Simulation summary

Compound  Symmetry  System  Method  Calculated E_gap [eV]
AlGaNP  Cm, no. 8  -1.6% (001) biaxial strain  r2SCAN  0.23